DFT results

Formula & Symmetry & Case & Theory & Remark & Result & experiment \\
\hline
YAgSe$_2$ & No. 12 & +0.5% biaxial strain in the (010) plane & HSE06 & - & calculated minimum vertical band gap 2.650 eV & - \\
GeN & No. 58 & - & RS-DDH & - & calculated minimum vertical band gap 2.201 eV & - \\
Cs$_2$Li$_2$Cd$_2$Se$_3$S & No. 5 & - & PBEsol+D3 & - & calculated minimum vertical band gap 1.688 eV & - \\
cubic indium mononitride & - & - & LAK & doubtful: the gap is so narrow that the bands may be crossed or inverted & calculated minimum vertical band gap 0.056 eV & band gap = 0.61 eV (zincblende, direct) \\
Rb3CrO3F3 & R3 & - & HSE06 & - & calculated minimum vertical band gap 4.152 eV & - \\
CdSb$_2$ & No. 96 & - & HSE12+SOC & - & calculated minimum vertical band gap 1.324 eV; orientationally averaged effective hole mass (harmonic average) 0.331 m_0 & - \\
Al2BP3 & I-4m2 & +2.25% shear strain between [001] and [110] & TASK & - & calculated minimum vertical band gap 1.686 eV & - \\
trilithium niobate (Li$_3$NbO$_4$) & No. 139 & +1.5% biaxial strain in the (110) plane & LDA & - & calculated minimum vertical band gap 1.122 eV & - \\
HfSn$_3$O$_8$ & No. 47 & - & PBEsol & - & calculated minimum vertical band gap 1.552 eV & - \\
Zr$_3$S$_2$Se$_4$ & No. 146 & at 1.5 GPa & HSE06+D3 & - & calculated minimum vertical band gap 1.848 eV & - \\
NaCdIrH$_6$ & No. 216 & at 7.5 GPa & HSE06 & - & calculated minimum vertical band gap 5.218 eV & - \\
Mg2SSe & P-4m2 & +2.4% uniaxial strain along [001] & LDA & - & calculated minimum vertical band gap 2.677 eV & - \\